First-principles data

Co2BaSb2 (I4/mmm), using the BaRh2Sb2 cell parameters
functional: PBEsol+DMFT
calculated band gap: 0.0 eV

La2PtNiZn4 (Amm2)
functional: r²SCAN
calculated band gap: 0.0 eV